Simulation summary

With r²SCAN, we obtain for N6TiZr5 (Pmmm) an average volume per atom of 12 Å³ per atom.
With mBJ, we obtain for S4Se3Zn7 (R3m) (+1.5% biaxial strain in the (0001) plane, other dimensions held) a calculated Eg of 3.0 eV.